Calculated properties

DFT-r2SCAN predicts that a (112̄0)-oriented surface of InScO [R3̄m] (10.3 Å thin film) has a surface energy of 0.93 J/m2.
MACE-MPA-0 (machine-learned potential) predicts that a (100)-oriented surface of Rh₂HfY₂ [P4/mbm] (13.9 Å thin film) has a surface energy of 1.37 J/m2.
WC predicts that the (010) surface of Mg8Au3Bi2 [Cmmm] (14.6 Å film) (remark: doubtful: it includes the strain energy of another functional's geometry) has a surface energy of 0.69 J/m2.
PET-MAD-S 1.6 (machine-learned potential) predicts that a (112̄0)-oriented surface of SnCdS₂ [P6₃mc] (10.2 Å thin film) has a surface energy of 0.17 J/m2.
r2SCAN+SOC predicts that a (110)-oriented surface of GaCoFeTi [F4̄3m] (4.1 Å thin film) (remark: doubtful) has a surface energy of 2.10 J/m2.
DFT-r2SCAN predicts that the (001) surface of CaCuO2 [Cmcm] (7.7 Å film) has a surface energy of 1.04 J/m2.
DFT-PBEsol gives the (001) surface of Mg3PtPd [Cmcm] (9.1 Å film) a surface energy of 1.17 J/m2.
DFT-PBEsol gives the (110) surface of MoGeSi [P4/mmm] (9.2 Å film) a surface energy of 2.16 J/m2.
SCAN gives a (100)-oriented surface of ordered AlP₀.₅As₀.₅ [Pca2₁] (3.4 Å thin film) (remark: doubtful: it includes the strain energy of another functional's geometry) a surface energy of 0.49 J/m2.
DFT-r2SCAN predicts that a (010)-oriented surface of BeCs₂O₂ [C2/m] (5.9 Å thin film) has a surface energy of 0.16 J/m2.
mBEEF gives the (0001) surface of MoIr3 [P63/mmc] (4.4 Å film) (remark: doubtful: it includes the strain energy of another functional's geometry) a surface energy of 2.69 J/m2.
DFT-HSE06 predicts that a (100)-oriented surface of MnRbCs₂O₄ [Imm2] (12.5 Å thin film) has a surface energy of 0.30 J/m2.
optPBE-vdW predicts that a (100)-oriented surface of AlGaAu₂Ca [P4/nmm] (6.5 Å thin film) (remark: doubtful: it includes the strain energy of another functional's geometry) has a surface energy of 0.93 J/m2.
MACE-MPA-0 (machine-learned potential) predicts that the (10-10) surface of GdPdSb [P63mc] (15.8 Å film) has a surface energy of 1.13 J/m2.
DFT (LDA) gives a (101)-oriented surface of Al₅AgNi₄ [P4/mmm] (11.3 Å thin film) (remark: doubtful: it includes the strain energy of another functional's geometry) a surface energy of 2.45 J/m2.
DFT-r2SCAN predicts that a (112̄0)-oriented surface of Al₄CuAg [P3m1] (4.2 Å thin film) (remark: doubtful: the cells may differ in a second way, such as a distortion that only some of them made, so their differences needn't come from the stated change) has a surface energy of 1.09 J/m2.
r2SCAN+SOC gives a (110)-oriented surface of AlPt₅ [P4/mmm] (5.9 Å thin film) (remark: doubtful: it includes the strain energy of another functional's geometry) a surface energy of 1.94 J/m2.
r2SCAN+rVV10 predicts that a (010)-oriented surface of BaHOBr [Pnma] (10.8 Å thin film) has a surface energy of 0.46 J/m2.
DFT-HSE06 predicts that a (101)-oriented surface of Ag₅HfMg₄ [P4/mmm] (12.5 Å thin film) (remark: doubtful: it includes the strain energy of another functional's geometry) has a surface energy of 1.15 J/m2.
PET-OMat-S (machine-learned potential) predicts that a (010)-oriented surface of CrZr₂N₃ [Immm] (9.0 Å thin film) has a surface energy of 0.84 J/m2.
DFT-r2SCAN predicts that a (010)-oriented surface of BeGeN₂ [Pna2₁] (14.8 Å thin film) has a surface energy of 2.13 J/m2.
r2SCAN+rVV10 gives the (311) surface of L12 Fe3Pt [Pm-3m] (6.6 Å film) (remark: doubtful: it includes the strain energy of another functional's geometry) a surface energy of 2.61 J/m2.
DFT-PBEsol gives a (010)-oriented surface of Sc₆AsS₅ [C2/m] (16.5 Å thin film) a surface energy of 1.16 J/m2.
DFT-r2SCAN gives a (110)-oriented surface of CoRh₂Ru [P4/mmm] (5.6 Å thin film) (remark: doubtful) a surface energy of 2.69 J/m2.